Q: What does r2SCAN give for Ba3CaTiWO9 (No. 186)?
A: The effective mass of conduction electrons within the a–b plane is 1.9 m_0 and the me* along c is 3.1 m_0.

Q: What does r2SCAN give for BaGe3 (P63/mmc)?
A: The abs. cross section per particle volume (small sphere in water, 400–700 nm) is 9.9 μm²/μm³ and the abs. cross section per particle volume (small sphere in water, 700–1350 nm) is 3.2 μm²/μm³.